First-principles data

compound, theory, remark, result
amorphous Hf0.73Lu0.16Al0.11O0.75N0.75, r2SCAN+rVV10, a learned potential made the glass, density 9.46 g cm⁻³
amorphous Ni45Hf31P24, r2SCAN, a learned potential made the glass, density 10.4 g cm⁻³
amorphous Sn42In31Ga27 oxide, r2SCAN+rVV10, a learned potential made the glass, density 6.40 g cm⁻³
amorphous Ti46Ge33Ta21 oxide, r2SCAN+rVV10, a learned potential made the glass, density 4.69 g cm⁻³
amorphous La60Zr40 oxynitride with 5% N, r2SCAN+rVV10, a learned potential made the glass, density 5.91 g cm⁻³
amorphous Ge40Se24S23Sb13, r2SCAN+rVV10, a learned potential made the glass, density 4.517 g cm⁻³; tensile modulus 33.557 GPa; average number of nearest neighbors per atom 2.950; average bond distance 2.468 angstrom; E_form -0.123 eV atom⁻¹
amorphous Te55S35Ga10, r2SCAN+rVV10, a learned potential made the glass, density 4.788 g cm⁻³; tensile modulus 21.547 GPa; average number of nearest neighbors per atom 2.403; average bond distance 2.548 angstrom; E_form -0.075 eV atom⁻¹
amorphous Se87Sn13, r2SCAN+rVV10, a learned potential made the glass, density 4.480 g cm⁻³; tensile modulus 14.106 GPa; average number of nearest neighbors per atom 2.277; average bond distance 2.461 angstrom; E_form -0.053 eV atom⁻¹